* B8 Fe4 Ni3 Pd1 [Cm, monoclinic]: DFT-PBE enthalpy of mixing ΔH_mix from the Pmn21 end members FeNiB2 and FePdB2 19.23 meV atom⁻¹
* O6 Si2 Sn1 [C2, monoclinic], Cl replacing O (ClO) (site 2 of 3), 1/24 substitution: revPBE (remark: doubtful: it includes the strain energy of another functional's geometry) substitution energy 4.01 eV
* Sn2PbSiGe4 [Pm]: DFT (r2SCAN) mean nearest-neighbour (NN) distance of silicon for a coordination number of 4 2.590 Å, mean nearest-neighbour (NN) distance of lead for a coordination number of 4 2.675 Å
* ordered MgAl0.5In0.5 [P2/m, monoclinic], Si replacing Al (SiAl), 1/8 substitution: DFT (LDA) (remark: doubtful: it includes the strain energy of another functional's geometry) substitution energy 0.25 eV
* GeSiO4 [C2]: DFT-PBEsol (remark: doubtful) hole effective mass (harmonic mean over directions) 5.013 m_0
* ordered Hf0.2Ti0.8Se2 [P-3m1, trigonal], Sb replacing Se (SbSe) (site 4 of 5), 3.33% Sb doping: PBE+D3(BJ) density of states within about 0.4 eV of the Fermi energy 0.364 states/eV per atom
* stishovite (SiO2), (001)-oriented surface, t_film = 6.7 Å: DFT-PBEsol average distance from each atom to its closest neighbor 1.706 Å, z_max − z_min of the slab's atomic positions 5.604 Å, shortest interatomic distance 1.660 Å
* LiPt3CdZn3 [P-4m2]: DFT-PBE density of states within about 0.4 eV of the Fermi energy 0.321 states/eV per atom
* Cu2 Ni1 Sn1(100) slab [Pmn2_1, orthorhombic], t_film = 8.5 Å: DFT-PBEsol calculated energy gap 0.00 eV
* ordered Cd0.5Zn0.5O [R3m, rhombohedral], F replacing O (FO) (next to 3 Cd and 1 Zn), 1/14 substitution: DFT-PBEsol (remark: doubtful: it includes the strain energy of another functional's geometry) substitution energy -1.01 eV
* Cd4 Mg2 S3 Se3 [P-3m1, trigonal], neutral Se vacancy (VSe) (site 2 of 2), vs. pure elements, 36 atoms/cell: MS2 (remark: doubtful: it includes the strain energy of another functional's geometry) formation enthalpy 2.30 eV
* In5P3As2 [Cm], (010) surface, 6.4 Å film: DFT-PBE specific surface energy 0.56 J m⁻²
* ordered Ge0.25Si0.75 [Cmcm, orthorhombic], Co replacing Si (CoSi) (next to 1 Ge and 3 Si), 1/24 substitution: DFT-PBE (remark: doubtful: it includes the strain energy of another functional's geometry) substitution energy 1.48 eV
* Pt2 Si1 Te1 Y2 [R3m, rhombohedral], neutral Y vacancy (VY) (10-fold site), vs. pure elements, 24 atoms/cell: PET-OMAD-S (machine-learned potential) formation enthalpy 3.70 eV
* N1 Nb1, (11-20) film, thickness ≈ 9 Å, Hf substituted for the outermost Nb: DFT-PBEsol workfunction 4.15 eV
* Cd2 Pb2 Se5 Sn2 Te1 [Cm, monoclinic]: DFT-PBEsol ΔH_f -0.44 eV/atom